Calculated properties

Within DFT-PBEsol, chalcopyrite-type CuPN2 (+1.6% equibiaxial strain in (100)) (remark: doubtful) is found to have a hole mass (harmonic mean over directions) of 1.731 m_e.